Computed values

ZrO2:(Y,H) in the polar Pca2₁ phase, 6.25% cation-site Y and 3.12% anion-site H, fully relaxed, single Zr30Y2O62H2 SQS by r²SCAN+rVV10 -> mean Born effective charge of Y 3.92 e, mean Born effective charge of Zr 5.34 e, mean Born effective charge of O -2.68 e, mean Born effective charge of H -0.96 e